Computed values

GGA-PBEsol run on Mg3ZnO4 [I-42m] finished: volume per atom = 11.9 Å³/atom
optPBE-vdW run on monoclinic calcium metavanadate [C2/m] finished: volume per atom = 14.4 Å³/atom
PET-MAD-S 1.6 (machine-learned potential) run on tetragonal Al2Se5 [I4/m], +1% [100] uniaxial strain finished: volume per atom = 25.5 Å³/atom
r²SCAN+SOC run on tetragonal AuPdSn4 [P4/mmm] finished: volume per atom = 23.9 Å³/atom